{"compound": "BiY3Te2", "space_group": "No. 12", "method": "PET-OMat-S (machine-learned potential)", "E_f [eV/atom]": -1.19}
{"compound": "GaZn2Rh", "space_group": "No. 11", "method": "PBEsol", "E_f [eV/atom]": -0.36}